Calculated properties

## Cs2IF (P4/mmm)
LDA results
remark: doubtful: the cell and its end members may not have kept one structure
formation energy referenced to the Fm-3m phases of CsF and CsI: 282.5 meV atom⁻¹